Task: estimate the LAK result for ordered Mg0.2Hg0.2Zn0.6S [#160] (remark: doubtful: it includes the strain energy of another functional's geometry).
Answer: ΔHf -1.00 eV per atom